Simulation summary

Li3Zn (Fm-3m)
functional: WC
density of states within about 0.2 eV of the Fermi level: 0.437 states/eV per atom
mean Fermi velocity: 7.685 10⁵ m/s
elastic constant C11: 32.13 GPa
elastic constant C12: 33.10 GPa
elastic constant C44: 27.20 GPa

Zr3Ni4Zn2 (C2/m)
functional: AM05
density of states within about 0.2 eV of the Fermi level: 0.709 states/eV per atom